* AlP (P42/mnm, No. 136), -3% biaxial strain parallel to (100): LDA cell volume per atom 20.3 Å³/atom
* Cs4Ca2Te3S (Cm, No. 8), +1.5% [001]/[010] shear strain: r2SCAN strain energy E_s 0.026 meV per atom, shear stress 0.026 GPa